Simulation summary

DFT-HSE06 predicts that interstitial K in InAlP2 (space group P-4m2) (remark: this charge state isn't settled) has a d_min(K–P), q = -1 of 2.84 Å.

DD-RSH-CAM predicts that K on Al's site in Ga3AlP4 (space group P-43m) (an ordered alloy) has a d_min(K–P), q = +1 of 2.82 Å, a displacement of K from the lattice site in charge state +1 of 0.75 Å, a d_min(K–P), q = -1 of 2.70 Å, a displacement of K from the lattice site in charge state -1 of 0.65 Å, a d_min(K–P), q = -2 of 2.81 Å and a displacement of K from the lattice site in charge state -2 of 0.73 Å.